- Co7ZnB4 [Amm2, No. 38]: r2SCAN meta-GGA formation energy -0.13 eV per atom
- CaPd5 [P6/mmm], (21-31) surface: r2SCAN meta-GGA surface energy 1.45 J/m²